DFT results

We ran PBEsol ΔSCF on r2SCAN+rVV10 geometries on a surface O atom (bonded to 2 Hf, and to Hf of the adsorbate; 0.7 Å below the adsorbate-free surface's top heavy atom) beside the adsorbed product of the step (O)2Hf(C5H5)(NMe2)* + H2O → (O)2Hf(C5H5)(OH)* + HNMe2 (earlier: HfCp(NMe2)3 binds at O-H and loses NMe2 as HNMe2, then the grafted group loses NMe2 as HNMe2 to another O-H) on hydroxylated (-111) surface of monoclinic HfO2 with 2.3 terminal and 2.3 bridging OH groups per nm² (areal coverage of 0.76 per square nanometer) (remark: its lab check passed, but had no case like this; the product may have lower forms) and found that its EB(O 1s) (adsorbate-free surface E_vac = 0, calibrated to one experimental line) is 535.26 eV and its XPS chemical shift of O 1s from the substrate component is -0.09 eV.